| Compound | Symmetry | Case | Functional | Remark | Result |
|---|---|---|---|---|---|
| OsMo7S16 | No. 38 | - | r²SCAN+rVV10 | - | volume per atom 18.1 Å³/atom |
| Y2Cd3Si | No. 26 | - | r2SCAN meta-GGA | - | volumetric mass density 6.50 g/cm^3; ΔE vs. competing phases 86 meV per atom; E_coh 3.12 eV atom⁻¹; total DOS at the Fermi energy 0.18 per eV per atom |
| Mg32SnC15 | Im-3m | - | r²SCANh | - | volumetric mass density 2.67 g/cm^3; ΔE vs. competing phases 222 meV per atom |
| Ru3IrO8 | Immm | - | r2SCAN meta-GGA | - | incompressibility 265 GPa |
| Co8Pt | No. 63 | - | r²SCAN+rVV10 | - | volumetric mass density 11.04 g/cm^3; ΔE vs. competing phases 34 meV per atom; E_coh 5.13 eV atom⁻¹; total DOS at the Fermi energy 0.74 per eV per atom |
| PaCo3(111) surface | No. 221 | - | r2SCAN meta-GGA | - | r²SCAN adsorption energy of H2O -0.73 eV; r²SCAN adsorption energy of NH3 -0.88 eV; H2O adsorption energy minus NH3 adsorption energy with the r2SCAN meta-GGA functional 0.147 eV |
| ordered Hf0.75Zr0.25O2 | No. 2 | Nb_Hf | the study of a defect in HSE06 (in r²SCAN's lattice) | - | acceptor transition level of the defect above the valence band maximum (HSE06) 4.29 eV; HSE06 energy separation between the deepest defect level and the nearest band edge 1.98 eV; impurity donor depth below the bottom of the conduction band with the HSE06 hybrid functional 1.98 eV |
| ZrNiBC | No. 129 | - | r2SCAN meta-GGA | - | shear elastic modulus 121 GPa; E-modulus 309 GPa |
| Zr6AlO | No. 148 | - | r2SCAN meta-GGA | - | incompressibility 114 GPa |
| Ag(AsF6)F | No. 62 | - | r²SCAN+rVV10 | - | enthalpy of formation -1.99 eV atom⁻¹ |
| pyrochlore neodymium iridate(111) surface | - | - | r2SCAN meta-GGA | - | surface energy 1.34 J m⁻² |
| CaFe4B4(120) surface | No. 86 | - | r2SCAN meta-GGA | - | surface energy 2.13 J m⁻² |
| Mg3NF3 | No. 221 | - | r²SCAN+rVV10 | - | shear elastic modulus 94 GPa; E-modulus 225 GPa |
| zinc aluminate spinel | No. 227 | - | G0W0 from r²SCAN | - | theoretical Eg^G₀W₀ 7.26 eV |
| CrB-type HfAl | No. 63 | temperature: 300 | Boltzmann equation in r²SCAN | without scattering by electrons; metallic, and in good metals electrons carry most of the heat; the lattice part leaves out scattering by electrons, so may be too high | average lattice thermal conductivity at 300 K from the Boltzmann transport equation with r2SCAN 18.76 W/mK; r2SCAN BTE phonon thermal conductivity κph in the direction of poorest heat conduction at 300 K 11.38 W/mK; ratio of maximum to minimum directional lattice thermal conductivity at 300 K from the Boltzmann transport equation with the r2SCAN functional 2.41 |
| Cu2HgSnTe2S2 | No. 5 | - | HSE06+D3 | - | volume per atom 24.4 Å³/atom |
| NpMgPd6 | P4/mmm | - | r2SCAN meta-GGA | - | enthalpy of formation -0.61 eV atom⁻¹ |
| Ca2SnO4 | Pbam | (111) surface | band alignment in G0W0 (on r²SCAN's bands) | - | ionization energy (G0W0) 6.92 eV; E_vac − E_CBM (G0W0, most stable face) 1.70 eV |
| BaSm2Te4 | Pnma | - | r2SCAN meta-GGA | - | incompressibility 40 GPa |
| Cu2ZnO4 | No. 141 | - | r2SCAN meta-GGA | - | enthalpy of formation -0.89 eV atom⁻¹ |
| Sr5Au2O8 | I4/mmm | - | r2SCAN meta-GGA | - | enthalpy of formation -2.20 eV atom⁻¹ |
| cubic double perovskite Ba2YBiO6 | - | gap: HSE06, wavelength: 589, thickness: 500 | an independent-particle absorption spectrum with spin-orbit coupling (r²SCAN, with HSE06's shift) | - | theoretical energy of the absorption threshold above the fundamental gap, including spin–orbit interaction 0.49 eV; refractive index at 589 nm including spin-orbit coupling 2.05; Δn (589 nm, with SOC) 0.000 |
| AgZnGaTe3 | No. 20 | - | HSE06 hybrid DFT | - | net magnetic moment μ 0.00 μB per atom |
| Ta16H | No. 115 | no spin | r2SCAN meta-GGA | - | volume per atom 17.1 Å³/atom |